Computed values

Compound; System; Theory; Remark; Result
threefold-coordinated Ge with two Si and one Ge neighbours and an unpaired dangling bond, near SiO2 on relaxed Si0.5Ge0.5(001); 0.9 Å into the Si0.5Ge0.5 from interface 1, total charge 0, reaction: Ge• + HF → Ge-F + H; HSE06 hybrid DFT; "one path at one site in one model; the released atom ends up bonded, not free; the products have a lower arrangement; not checked against measurements"; "backward barrier 0.92 eV; energy change of the reaction (products minus reactants) 0.41 eV"
amorphous HfO2 with 6.7×10¹⁴ OH/cm²; reaction O-H* + MoO2Cl2 → O-MoO2Cl* + HCl (first ligand exchange), A = 1.19 nm² per surface cell; ωB97M-V//r2SCAN+rVV10; "r2SCAN+rVV10 missed its lab check on barriers; one patch of a glass that a learned potential made; other bonds change too; the saddle may be that of another motion"; "reverse barrier height with respect to the products in their adsorbed state 0.24 eV; overall activation energy, largest rise from any state to a later one, with desorption included 1.32 eV"
clean Cu2O(111); ligand transfer O* + SF4 → O-SF3* + F*, which hands F to a top Cu atom (originally bonded to 1 O), surface area of 1.24 nm² per cell; rev-vdW-DF2//r2SCAN+rVV10; "not checked against measurements; a barrierless path may exist; its electronic state is in doubt; much of the barrier may be the way back from a partly reacted state; other bonds change too"; barrier height for the reverse reaction 1.72 eV
Si(100)-(2×1), with one F on each dimer atom; "etch step (*Si)CF3 → *SiF + CF2(g) (CF2 leaving; once the site has reacted with 2 F2; C in place of the reacting Si atom), 1.18 nm² cell"; RPBE//r2SCAN+rVV10; "r2SCAN+rVV10 missed its lab check on barriers; a lower path may exist; may include the relief of strain in an etched pit; other bonds change too; the saddle covers only part of the step"; activation energy Ea of the reverse reaction from an intermediate 1.23 eV
fluorinated monoclinic ZrO2(-111), with 18.0 F per nm²; etch step HCl(g) → Cl (on 1 Zr) + H (on 1 O) (HCl splitting its H-Cl bond, starting over Zr and O), simulation cell of 1.33 nm²; RPBE//r2SCAN+rVV10; "not checked against measurements; a higher saddle may lie on the way; the saddle covers only a later part of the step; the saddle covers only part of the step; the surface is metastable, as it has a lower form"; backward barrier -0.04 eV
trimethylsilyl-passivated SiO2 (101) surface (α-cristobalite model) with 2.4 ≡Si-O-SiMe3 and 2.4 OH per nm²; etch step (*O)Si(CH3)3 + FNO(g) → (*O)SiF(CH3)2 + CH3(NO)(g) (FNO replacing CH3), surface area of 1.63 nm² per cell; HSE06-D3(BJ)//r2SCAN+rVV10; "r2SCAN+rVV10 missed its lab check on barriers; a lower path may exist; a structure isn't fully relaxed"; energy barrier of the back reaction from the adsorbed products 3.76 eV
Ge2Si≡Si• center near the interface of HfO2/SiO2 with Si0.75Ge0.25(001) coherently strained to Si; 0.6 Å into the Si0.75Ge0.25 from interface 4, the lower (001) face of Si0.75Ge0.25 against SiO2, total charge 0, reaction: Si• + H2 → Si-H + H; HSE06 hybrid DFT; "one path at one site in one model; the released atom ends up bonded, not free; an end point may not be fully relaxed; more than one step, with one saddle converged; the path dips below its end; this method missed its lab check"; backward barrier 0.43 eV
clean MgO(100) surface; etch step SF4(g) → F (on 1 Mg) + SF3 (on 2 Mg and 1 O) (SF4 breaking its S-F bond), simulation cell of 1.41 nm²; RPBE//r2SCAN+rVV10; "not checked against measurements; a barrierless path may exist; the path starts from an adduct; the saddle covers only a later part of the step; the saddle covers only part of the step"; backward barrier 0.24 eV
slab of GaN(10-10) with one OH adsorbed at each top-layer Ga site and one H at each top-layer N site; "etch step *Ga + *NH2 + HF(g) → *Ga-F + NH3(g) (HF turning NH2 into NH3; once the site has reacted with 1 HF), simulation cell of 0.99 nm²"; rev-vdW-DF2//r2SCAN+rVV10; "not checked against measurements; a higher saddle may lie on the way; the saddle covers only a later part of the step; the saddle covers only part of the step"; energy barrier for the back reaction from the adsorbed product complex 0.97 eV
an N dangling bond (backed by two Al and one Ga) near the interface of Si3N4 on the polar faces of Al0.25Ga0.75N; 0.8 Å into the Al0.25Ga0.75N from interface 2, the N face, (000-1), of Al0.25Ga0.75N against Si3N4, total charge 0, reaction: N-H + H′2 → N-H′ + HH′; r2SCAN meta-GGA; "one path at one site in one model; an end point may not be fully relaxed; more than one step, with one saddle converged; the path dips below its end; not checked against measurements"; backward barrier 0.86 eV
Si2N2O on Si(001); Si dangling bond (backed by three Si, a centre of the Pb family) near the interface, 0.8 Å into the Si from interface 1, total charge 0, reaction: Si• + HF → Si-F + H; HISS; "one path at one site in one model; the released atom ends up bonded, not free; an end point may not be fully relaxed; not checked against measurements"; backward barrier 2.12 eV
a regular Si-O bond near the interface of SiO2 on the polar faces of 4H-SiC; 0.1 Å into the amorphous SiO2 from interface 1, the Si face, (0001), of 4H-SiC against SiO2, total charge 0, reaction: Si-O + H2 → Si-H + H-O; HISS; "one path at one site in one model; not checked against measurements"; backward barrier 0.89 eV
oxygen vacancy close to the interface between amorphous Al2O3 and (-201) β-Ga2O3; 1.1 Å into the amorphous Al2O3 from interface 1, total charge +1, reaction: H in the O vacancy → the vacancy + H on a nearby anion; HSE06 hybrid DFT; "one path at one site in one model; the products have a lower arrangement; not checked against measurements"; "backward barrier 0.08 eV; energy change of the reaction (products minus reactants) 2.03 eV"
O vacancy near the amorphous HfO2/amorphous In3GaZn2O8 interface; 6.3 Å into the amorphous In3GaZn2O8 from interface 2, total charge +1, reaction: H in the O vacancy → the vacancy + H on a nearby anion; HSE06 hybrid DFT; "one path at one site in one model; may include a change elsewhere in the stack; the products have a lower arrangement; not checked against measurements"; "backward barrier 1.31 eV; energy change of the reaction (products minus reactants) 0.10 eV"
Si DB backed by three O atoms near the Si0.75Ge0.25(110)/SiO2 interface, Si0.75Ge0.25 strained to Si; 4.3 Å into the amorphous SiO2 from interface 2, total charge 0, reaction: Si• + H2 → Si-H + H; HISS; "one path at one site in one model; the products have a lower arrangement; the same calculation in HSE06 missed its lab check"; backward barrier 0.15 eV
a-Si2N2O slab carrying 1.7 NH2, 3.4 OH and 3.4 NH per nm² of surface; "etch step (*O)SiF3 + HF(g) → *OH + SiF4(g) (HF breaking the last Si-O back bond; once the site has reacted with 2 HF; the site also has a dative bond to *NH2), at the Si that starts bonded to F at 1.64, F at 1.64, F at 1.67, N at 1.75 and O at 1.77 Å, whose 1.77 Å bond breaks, 1.18 nm² cell"; rev-vdW-DF2//r2SCAN+rVV10; "r2SCAN+rVV10 missed its lab check on barriers; a higher saddle may lie on the way; its edge-sharing tetrahedra may be unusually reactive; one patch of a glass that a learned potential made; one site of one small amorphous model; other bonds change too; the reference surface relaxed to a lower form; the saddle covers only a later part of the step; the saddle covers only part of the step; the surface is metastable, as it has a lower form"; energy barrier for the back reaction from the adsorbed product complex 1.60 eV
normal Ga-O bond near the interface of a-HfO2 on a-InGa3Zn2O8; 2.2 Å into the amorphous InGa3Zn2O8 from interface 1, total charge 0, reaction: Ga-O + NH3 → Ga-NH2 + H-O; HISS; "one path at one site in one model; an end point may not be fully relaxed; the end is hardly a minimum; more than one step, with one saddle converged; the products have a lower arrangement; not checked against measurements"; backward barrier 0.02 eV
clean α-Al2O3(0001); etch step CCl4(g) → CCl3 (near the surface, with no covalent bond to it) + Cl (on 1 Al), where the CCl3 is held as a cation (CCl4 breaking its C-Cl bond), surface area of 1.37 nm² per cell; RPBE//r2SCAN+rVV10; "not checked against measurements; the product is barely a minimum"; barrier height for the reverse reaction 0.01 eV
As DB with one Al, one Ga and one In back bond near the Al2O3/As-terminated In0.5Ga0.5As(001) interface; 1.0 Å into the In0.5Ga0.5As from interface 2, the lower As-terminated (001) face of In0.5Ga0.5As against Al2O3, total charge 0, reaction: As-H + H2O → As-OH + H2; RPBE; "one path at one site in one model; an end point may not be fully relaxed; the end is hardly a minimum; more than one step, with one saddle converged; not checked against measurements"; backward barrier 0.01 eV
fluorinated wurtzite ZnO(0001), with 5.6 bridging F per nm²; etch step *ZnF2 + *O + HF(g) + H2O(g) → *ZnF2-F + *O-H + H2O(g) (HF splitting its H-F bond over ZnF2 and O, with H2O as the proton's relay), surface area of 1.08 nm² per cell; HSE06-D3(BJ)//r2SCAN+rVV10; "not checked against measurements; a higher saddle may lie on the way; other bonds change too; the barrier may be largely the molecule's release from another site; the polar slab has an unscreened field; the product isn't quite the equation's"; energy barrier of the back reaction from the adsorbed products 1.16 eV
(2×1) Si0.5Ge0.5(100) with one hydrogen atom chemisorbed on each atom of the surface dimers; etch step (*Ge)(*GeH)(*Si)SiF + HF(g) + H2O(g) → (*GeH)(*Si)SiF2 + *GeH + H2O(g) (HF breaking the Si-Ge back bond, with H2O as the proton's relay), Si site with initial bond lengths Si–F 1.61 Å, Si–Si 2.36 Å, Si–Ge 2.39 and 2.46 Å, cleavage of the 2.39 Å bond, 1.22 nm² surface cell; rev-vdW-DF2//r2SCAN+rVV10; "r2SCAN+rVV10 missed its lab check on barriers; a higher saddle may lie on the way; one random arrangement of the alloy; the saddle covers only a later part of the step; the saddle covers only part of the step"; energy barrier for the back reaction from the adsorbed product complex 1.07 eV
clean GaAs(111)A-2×2; "reaction CBr4(g) → CBr3* + Br* (dissociative adsorption; CBr3 goes to the As atom and Br to the Ga atom) at two bonded surface atoms (bare Ga and bare As), 1.66 nm² cell"; r2SCAN+rVV10; "this method missed its lab check on barriers; other bonds change too"; reverse activation barrier Ea(rev) 1.46 eV
hydroxylated tetragonal SrTiO3(001), SrO-ended, with 3.3 OH that bridge two Sr and 3.3 lattice OH per nm²; etch step *Sr + *OH + HF(g) + H2O(g) → *Sr-F + H2O(g) + H2O(g) (HF turning OH into H2O, with H2O as the proton's relay, with its F going to Sr), 1.21 nm² cell; ωB97M-V//r2SCAN+rVV10; "not checked against measurements; a higher saddle may lie on the way; the saddle covers only a later part of the step; the saddle covers only part of the step; the saddle may be that of another motion; the surface is metastable, as it has a lower form"; energy barrier of the back reaction from the adsorbed products 0.06 eV
gallium dangling bond back-bonded to three nitrogen atoms near the interface of HfO2 with the (0001) surface of GaN; 0.7 Å into the GaN from interface 1, the Ga face, (0001), of GaN against HfO2, total charge 0, reaction: Ga• + H2 → Ga-H + H; LC-ωPBE; "one path at one site in one model; the end was held apart, and is no minimum; the released atom ends up bonded, not free; a doubtful saddle; no saddle lies above both ends; not checked against measurements"; backward barrier 0.00 eV